Simulation summary

Calculations on the (211) surface of Ca3Ir4Ge4 (I-43m) (ending in Ge over 2 Ge) with r2SCAN yield a work function of 3.88 eV.